Computed values

Mn-substituted SnO₂ (P42/mnm, Sn-site dopant fraction x = 4.17%, N_Mn = 1.1×10²¹ cm⁻³), periodic neutral impurities, r2SCAN lattice of the undoped host, spin-orbit coupling neglected by TASK on r2SCAN geometries (remark: not checked against measurements) → theoretical ε̄_d(maj) − EV of the in-gap Mn d level, majority spin 1.93 eV, theoretical lower edge of the majority-spin in-gap Mn d band relative to the VBM 1.88 eV, theoretical top of the spin-majority Mn d states within the gap relative to the valence band maximum 1.98 eV, filling fraction of the majority-spin Mn d state in the bandgap 0.0 %, localisation on the Mn atom of the majority-spin in-gap Mn d band 54 %